DFT results

We ran a mean-field microkinetic model on optB88-vdW//rev-vdW-DF2 (worse than guessing on published processes) on thermal ALD Rh on Rh(111), pulse sequence RhCl3 → 1,3-cyclohexadiene (doses: 10 Pa for 2 s then 100 Pa for 10 s, with 5 s purges, chd: 1,3-cyclohexadiene) (remark: this model missed its lab check; no growth of Rh, with solid C favoured; that may be false, as this functional puts deposition too far uphill; a gap in growth may be false, as a full layer can jam in the model) and found that its net Rh growth per cycle (300 °C) is 0.015 atoms/nm² and its net Rh growth per cycle (400 °C) is 0.00 atoms/nm².